First-principles data

With HSE06 hybrid DFT, we obtain for Mg2 N3 Ta1 (C2/m, No. 12) a calculated least direct gap of 2.57 eV, a density of 7.26 g/cm³ and an energy above competing phases of -193 meV/atom.
Calculations on O8 Te3 Zr1 (Ia-3, No. 206) with HSE06 hybrid DFT yield a calculated least direct gap of 5.17 eV, a density of 5.30 g/cm³ and an energy above competing phases of -16 meV/atom.
With HSE06 hybrid DFT, we obtain for HgZnSn2P4 (I-4) a calculated least direct gap of 1.09 eV.
Calculations on Bi2 O12 P3 Rb3 (C2/c, No. 15) with HSE06 hybrid DFT yield a calculated least direct gap of 4.74 eV and a calculated band gap with spin-orbit coupling of 3.87 eV.